Calculated properties

| formula | space group | case | functional | remark | result |
|---|---|---|---|---|---|
| Co | P6₃/mmc, hexagonal | freestanding 0.93-nm-diameter nanowire oriented along the [10-10] direction, temperature 300 K, axial current flow, 28 atoms in the 1D unit cell | DFT (PBEsol) | not checked against measurements | Sharvin conductance at a Fermi-level offset of -0.2 eV 7.04 G₀; Sharvin conductance at a Fermi-level offset of -0.1 eV 7.37 G₀; Sharvin conductance at a Fermi-level offset of +0.1 eV 7.68 G₀; Sharvin conductance at a Fermi-level offset of +0.2 eV 7.68 G₀ |
| Ru | P6₃/mmc, hexagonal | freestanding 0.8-nm-diameter nanowire oriented along the [2-1-10] direction, temperature 300 K, axial current flow, 10 atoms in the 1D unit cell | PBEsol on rescaled r²SCAN geometries | not checked against measurements; functionals differ widely on its moments | Sharvin conductance at a Fermi-level offset of -0.2 eV 8.19 G₀; Sharvin conductance at a Fermi-level offset of -0.1 eV 8.56 G₀; Sharvin conductance at a Fermi-level offset of +0.1 eV 11.4 G₀; Sharvin conductance at a Fermi-level offset of +0.2 eV 9.97 G₀ |
| Al | Fm-3m, cubic | freestanding 0.55-nm-diameter nanowire oriented along the [100] direction, temperature 300 K, axial current flow, 6 atoms in the 1D unit cell | PBEsol on rescaled r²SCAN geometries | not checked against measurements; partly reconstructed from the ideal cut | ballistic Landauer conductance 5.03 G₀; specific ballistic conductance Gb/A 1.61 ×10¹⁵ S/m²; (G_bal/A)/(G_bal/A)_bulk 1.04; conductivity normalised by its bulk value at the same constant τ 0.993 |
| RuAl | Pm-3m | free-standing 1.17 nm diameter [100] nanowire, 24 atoms per repeat, as Al12Ru12, 300 K, current along the wire | PBEsol on rescaled r²SCAN geometries | not checked against measurements; functionals differ widely on its moments | ballistic Landauer conductance 14.7 G₀; specific ballistic conductance Gb/A 1.07 ×10¹⁵ S/m²; (G_bal/A)/(G_bal/A)_bulk 0.838; conductivity normalised by its bulk value at the same constant τ 0.589 |
| Ta | Im-3m, cubic | freestanding 0.63-nm-diameter nanowire oriented along the [110] direction, temperature 300 K, axial current flow, 8 atoms in the 1D unit cell | PBEsol on rescaled r²SCAN geometries | not checked against measurements; functionals differ widely on its moments; its moments gain little, and may vanish with more k-points | ballistic Landauer conductance 4.48 G₀; specific ballistic conductance Gb/A 1.14 ×10¹⁵ S/m²; (G_bal/A)/(G_bal/A)_bulk 0.635; conductivity normalised by its bulk value at the same constant τ 0.445 |
| AlIr | Pm-3m, cubic | freestanding 0.57-nm-diameter nanowire oriented along the [110] direction, periodic Al₄Ir₄ cell of 8 atoms, current parallel to the wire, at 300 K | RPBE on rescaled r²SCAN geometries | not checked against measurements | Sharvin conductance at a Fermi-level offset of -0.2 eV 2.26 G₀; Sharvin conductance at a Fermi-level offset of -0.1 eV 1.23 G₀; Sharvin conductance at a Fermi-level offset of +0.1 eV 1.82 G₀; Sharvin conductance at a Fermi-level offset of +0.2 eV 3.70 G₀ |
| Pd₂Si | P-62m, hexagonal | freestanding 0.79-nm-diameter nanowire oriented along the [0001] direction, periodic Pd₈Si₄ cell of 12 atoms, current parallel to the wire, at 300 K | PBEsol + non-self-consistent spin-orbit coupling on rescaled r²SCAN geometries | not checked against measurements; very sensitive to the Fermi level | ballistic Landauer conductance 2.86 G₀; specific ballistic conductance Gb/A 0.463 ×10¹⁵ S/m²; (G_bal/A)/(G_bal/A)_bulk 0.975; conductivity normalised by its bulk value at the same constant τ 0.424 |
| Al₂Cu | I4/mcm, tetragonal | freestanding 0.65-nm-diameter nanowire oriented along the [001] direction, periodic Al₇Cu₄ cell of 11 atoms, current parallel to the wire, at 300 K | RPBE on rescaled r²SCAN geometries | not checked against measurements; partly reconstructed from the ideal cut | ballistic Landauer conductance 2.57 G₀; specific ballistic conductance Gb/A 0.580 ×10¹⁵ S/m²; (G_bal/A)/(G_bal/A)_bulk 0.514; conductivity normalised by its bulk value at the same constant τ 0.359 |
| MoP | P-6m2, hexagonal | freestanding 0.83-nm-diameter nanowire oriented along the [2-1-10] direction, periodic Mo₆P₆ cell of 12 atoms, current parallel to the wire, at 300 K | PBEsol on rescaled r²SCAN geometries | not checked against measurements; functionals differ widely on its moments | Sharvin conductance at a Fermi-level offset of -0.2 eV 5.01 G₀; Sharvin conductance at a Fermi-level offset of -0.1 eV 4.25 G₀; Sharvin conductance at a Fermi-level offset of +0.1 eV 4.44 G₀; Sharvin conductance at a Fermi-level offset of +0.2 eV 5.13 G₀ |
| Au | Fm-3m, cubic | freestanding 1.47-nm-diameter nanowire oriented along the [111] direction, temperature 300 K, axial current flow, 69 atoms in the 1D unit cell | r2SCAN meta-GGA | not checked against measurements; the k-mesh may miscount a channel | Sharvin conductance at a Fermi-level offset of -0.2 eV 13.5 G₀; Sharvin conductance at a Fermi-level offset of -0.1 eV 12.5 G₀; Sharvin conductance at a Fermi-level offset of +0.1 eV 10.6 G₀; Sharvin conductance at a Fermi-level offset of +0.2 eV 11.8 G₀ |
| NTa | P-6m2, hexagonal | freestanding 0.92-nm-diameter nanowire oriented along the [2-1-10] direction, periodic Ta₉N₉ cell of 18 atoms, current parallel to the wire, at 300 K | PBEsol on rescaled r²SCAN geometries | not checked against measurements; functionals differ widely on its moments; another spin state competes | ballistic Landauer conductance 4.24 G₀; specific ballistic conductance Gb/A 0.502 ×10¹⁵ S/m²; (G_bal/A)/(G_bal/A)_bulk 10.8; conductivity normalised by its bulk value at the same constant τ 11.1; relative contribution of the majority spin channel to the total ballistic conductance 53 % |
| RhSi | Pnma, orthorhombic | freestanding 0.47-nm-diameter nanowire oriented along the [001] direction, periodic Rh₄Si₄ cell of 8 atoms, current parallel to the wire, at 300 K | r2SCAN meta-GGA | not checked against measurements; partly reconstructed from the ideal cut; gapped, so only thermal carriers conduct and the value is very unsure | ballistic Landauer conductance 0.0144 G₀; specific ballistic conductance Gb/A 0.0065 ×10¹⁵ S/m²; (G_bal/A)/(G_bal/A)_bulk 0.0273; conductivity normalised by its bulk value at the same constant τ 0.0147 |